{"formula": "F_i defect in amorphous In-Ga oxide, cation ratio In:Ga = 3:1", "xc": "HISS", "remark": "a learned potential made the glass; not checked against measurements; a lower hop is often missed; one hop doesn't show how mobile it is", "standard deviation over sites of the lowest single-hop barrier (charge -1, F moves to another place) [eV]": 0.49}